First-principles data

BaSrZrTaO6 (space group No. 129), [001], [110] shear strain component = +2.25% by r²SCAN-L -> DOS near EF (about ±0.4 eV) 0.203 states/eV per atom
TiVMn2S8 (space group No. 2) by r²SCAN+rVV10 -> DOS near EF (about ±0.4 eV) 0.281 states/eV per atom, spin polarization P close to the Fermi level 72.93 %, largest atomic spin magnetic moment 3.131 μ_B, relative energy taking the P-1 atomic ordering with 67% unlike-species pairs as zero 1.313 meV atom⁻¹
W2Mo4AlGa (space group No. 2), P-1 ordering by GGA-PBEsol -> DOS near EF (about ±0.4 eV) 0.432 states/eV per atom, ΔE vs. Pmmm order -0.573 meV atom⁻¹
ZrMoSi (space group No. 62), ε_biax = +2% in the (100) plane by GGA-PBEsol -> DOS near EF (about ±0.4 eV) 0.491 states/eV per atom, E_strained − E_unstrained 12.52 meV atom⁻¹, average in-plane stress (tensile positive) 6.016 GPa
Co3Si (space group No. 221), FM by MS1 -> DOS near EF (about ±0.4 eV) 0.475 states/eV per atom, spin polarization P close to the Fermi level -29.95 %, largest atomic spin magnetic moment 1.238 μ_B
GaB2As3 (space group No. 186), in the AlB2As3 lattice by LDA -> DOS near EF (about ±0.4 eV) 0.096 states/eV per atom
TaRu4Al3 (space group No. 65) by r²SCAN (remark: doubtful) -> DOS near EF (about ±0.4 eV) 0.482 states/eV per atom
Ag8In3Sb (space group R3m) by r²SCAN (remark: doubtful: the k-mesh, or the interpolation on it, may be too coarse) -> DOS near EF (about ±0.4 eV) 0.268 states/eV per atom
Mn6SiC2F6 (space group No. 162) by LDA -> DOS near EF (about ±0.4 eV) 0.393 states/eV per atom, spin polarization P close to the Fermi level -7.26 %, largest atomic spin magnetic moment 3.595 μ_B
USb2 (space group No. 62) by HSE -> DOS near EF (about ±0.4 eV) 0.315 states/eV per atom, largest atomic spin magnetic moment 2.025 μ_B [measured: USb2 (ZrSiS type, P4/nmm): ordered moment = 1.9 μB (for U)]
InGa2NAs2 (space group P3m1) by revTPSS -> DOS near EF (about ±0.4 eV) 0.135 states/eV per atom
Ta5Au7 (space group No. 12) by GGA-PBEsol -> DOS near EF (about ±0.4 eV) 0.694 states/eV per atom
Ta7Cu6 (space group No. 166), ε_biax = +1.5% in the (0001) plane by optB88-vdW -> DOS near EF (about ±0.4 eV) 0.787 states/eV per atom
Ta4Ru2NiAl9 (space group No. 99), ε_biax = -3% in the (001) plane by r²SCAN+SOC -> DOS near EF (about ±0.4 eV) 0.586 states/eV per atom, E_strained − E_unstrained 17.09 meV atom⁻¹, average in-plane stress (tensile positive) -6.331 GPa
TiRuSi (space group No. 62), (001) in-plane biaxial strain of -4.5%, no out-of-plane cell relaxation by mBEEF -> DOS near EF (about ±0.4 eV) 0.442 states/eV per atom
La4Zn3 (space group R-3) by SCAN+rVV10 -> DOS near EF (about ±0.4 eV) 1.048 states/eV per atom
Ti4NbMo3Fe4 (space group No. 10), at 16 gigapascals by GGA-PBEsol -> DOS near EF (about ±0.4 eV) 1.026 states/eV per atom
Ba3Mn2FeO9 (space group No. 156) by BEEF-vdW -> DOS near EF (about ±0.4 eV) 0.454 states/eV per atom, spin polarization P close to the Fermi level 28.63 %, largest atomic spin magnetic moment 3.217 μ_B
VTi2NbO8 (space group No. 35) by SCAN -> DOS near EF (about ±0.4 eV) 0.258 states/eV per atom, spin polarization P close to the Fermi level 92.93 %, largest atomic spin magnetic moment 1.700 μ_B
Nb4Ga2BC (space group P312) by OFR2 -> DOS near EF (about ±0.4 eV) 0.375 states/eV per atom
4Hc-TaSe2, [11-20], [0001] shear strain component = +4.5% by optB88-vdW -> DOS near EF (about ±0.4 eV) 0.689 states/eV per atom
TaNb2MoS8 (space group No. 25), ε_[100] = +1%, uniaxial by GFN1-xTB (tight binding) (remark: doubtful: this method may have relaxed the cell to another structure than the given one) -> DOS near EF (about ±0.4 eV) 0.717 states/eV per atom, σ (uniaxial, tension positive) 1.112 GPa
Pt4Cu3AgBi8 (space group No. 164) by r²SCAN -> DOS near EF (about ±0.4 eV) 0.382 states/eV per atom
MgNi2 (space group No. 62) by r²SCAN+rVV10 -> DOS near EF (about ±0.4 eV) 0.897 states/eV per atom